Computed values

According to DFT (PBEsol), monoclinic Cu2 Ge1 Hg1 S2 Te2 (C2) ((010) plane strained biaxially by -2%) has a wavenumber of the lowest-lying optical phonon at the Brillouin zone centre (negative if imaginary) of 36.23 cm^-1.
According to SevenNet-0 (machine-learned potential), rhombohedral F1 La1 Se1 (R-3m) has a wavenumber of the lowest-lying optical phonon at the Brillouin zone centre (negative if imaginary) of 29.74 cm^-1.
At the DFT (PBEsol) level, ZrIr2Zn (P4/mmm) (-0.75% biaxial strain in the (110) plane) shows a wavenumber of the lowest-lying optical phonon at the Brillouin zone centre (negative if imaginary) of 126.1 cm^-1.
At the DFT (PBEsol) level, monoclinic Ge1 O6 Se2 (P21/c) (+1% biaxial (100) strain at constant perpendicular cell length) shows a wavenumber of the lowest-lying optical phonon at the Brillouin zone centre (negative if imaginary) of 74.66 cm^-1, an average electronic part of the relative permittivity of 3.619 and a n∞ (orientational average) of 1.902.
At the DFT (PBEsol) level, tetragonal Bi1 Li1 O1 Se1 (P4/nmm) shows a wavenumber of the lowest-lying optical phonon at the Brillouin zone centre (negative if imaginary) of 48.89 cm^-1, an average electronic part of the relative permittivity of 8.937 and a n∞ (orientational average) of 2.990.
According to DFT (r2SCAN), AlPSSe3 (P1) has a wavenumber of the lowest-lying optical phonon at the Brillouin zone centre (negative if imaginary) of 63.60 cm^-1, an average electronic part of the relative permittivity of 5.548 and a n∞ (orientational average) of 2.356.
At the DFT (r2SCAN) level, Ca3MgCu2 (P4/mmm) shows a wavenumber of the lowest-lying optical phonon at the Brillouin zone centre (negative if imaginary) of 70.72 cm^-1.
According to r²SCAN+D4, CdZn3SeTe3 (R3m) (at 8 GPa) has a wavenumber of the lowest-lying optical phonon at the Brillouin zone centre (negative if imaginary) of 19.10 cm^-1, an average electronic part of the relative permittivity of 7.406 and a n∞ (orientational average) of 2.721.
According to DFT (r2SCAN), trigonal Ga2 Ni2 Sn1 (P-3m1) has a wavenumber of the lowest-lying optical phonon at the Brillouin zone centre (negative if imaginary) of 95.26 cm^-1.
According to DFT (PBEsol), monoclinic Cu2 In2 S1 Se1 Te2 (C2) has a wavenumber of the lowest-lying optical phonon at the Brillouin zone centre (negative if imaginary) of 53.29 cm^-1.
At the DFT (PBEsol) level, Cs2BaMgI2Br4 (I4/mmm) shows a wavenumber of the lowest-lying optical phonon at the Brillouin zone centre (negative if imaginary) of -30.98 cm^-1, an average electronic part of the relative permittivity of 3.284, a n∞ (orientational average) of 1.812 and a Δn (ne − no) of 0.036.
At the EAM (force field) level, tetragonal Au3 Ni1 (P4/mmm) ((001) plane strained biaxially by -3%) shows a wavenumber of the lowest-lying optical phonon at the Brillouin zone centre (negative if imaginary) of 59.52 cm^-1.
At the BEEF-vdW level, hexagonal Ag1 Cu1 (P63/mmc) (at the lattice parameters of SnCu) shows a wavenumber of the lowest-lying optical phonon at the Brillouin zone centre (negative if imaginary) of 56.77 cm^-1.
At the DFT (r2SCAN) level, orthorhombic Bi1 In2 O6 Sb1 (Pmn21) (under uniaxial strain of +2% in the [001] direction, other dimensions fixed) shows a wavenumber of the lowest-lying optical phonon at the Brillouin zone centre (negative if imaginary) of 72.69 cm^-1, an average electronic part of the relative permittivity of 5.547 and a n∞ (orientational average) of 2.355.
According to DFT (PBEsol), cubic Cl6 Cs2 Li1 Sc1 (Fm-3m) (pressure: 1 GPa) has a wavenumber of the lowest-lying optical phonon at the Brillouin zone centre (negative if imaginary) of 57.74 cm^-1, an average electronic part of the relative permittivity of 3.348, a n∞ (orientational average) of 1.830 and a Δn (ne − no) of 0.000.
At the PET-OMAD-S (machine-learned potential) level, hexagonal Au1 In1 Sn1 (P63mc) shows a wavenumber of the lowest-lying optical phonon at the Brillouin zone centre (negative if imaginary) of 35.48 cm^-1.
At the DFT (PBEsol) level, rhombohedral Bi4 Ga4 Hg1 Se1 (R3m) shows a wavenumber of the lowest-lying optical phonon at the Brillouin zone centre (negative if imaginary) of 19.40 cm^-1 and an in-plane (⊥ c) lattice thermal conductivity at room temperature of 2.919 W/(m·K).
At the DFT-LDA level, trigonal C2 Cs1 K1 Pd1 (P3m1) (at the lattice parameters of RbKPdC2) shows a wavenumber of the lowest-lying optical phonon at the Brillouin zone centre (negative if imaginary) of 41.25 cm^-1.
At the MACE-MPA-0 (machine-learned potential) level, rhombohedral Cr1 Cu1 Se2 (R3m) (pressure: 15 GPa) shows a wavenumber of the lowest-lying optical phonon at the Brillouin zone centre (negative if imaginary) of 96.45 cm^-1.
At the PET-MAD-S 1.6+D3(BJ) (machine-learned potential) level, trigonal Al1 Ga3 P4 (P3m1) (+1.8% [0001]/[1-100] shear strain) shows a wavenumber of the lowest-lying optical phonon at the Brillouin zone centre (negative if imaginary) of 66.17 cm^-1.
According to PET-OMAD-S (machine-learned potential), rhombohedral Al5 As2 Bi1 P2 (R3m) ((0001) plane strained biaxially by -0.5%) has a wavenumber of the lowest-lying optical phonon at the Brillouin zone centre (negative if imaginary) of 35.68 cm^-1.
According to PET-MAD-S 1.6 (machine-learned potential), hexagonal C1 Cd1 Ta2 (P63/mmc) has a wavenumber of the lowest-lying optical phonon at the Brillouin zone centre (negative if imaginary) of 42.62 cm^-1.
According to DFT (PBEsol), orthorhombic Al4 As1 N1 P2 (Pmm2) has a wavenumber of the lowest-lying optical phonon at the Brillouin zone centre (negative if imaginary) of 87.76 cm^-1.
At the DFT (r2SCAN) level, tetragonal In1 Ti1 Zr4 (P4/mmm) shows a wavenumber of the lowest-lying optical phonon at the Brillouin zone centre (negative if imaginary) of 62.82 cm^-1.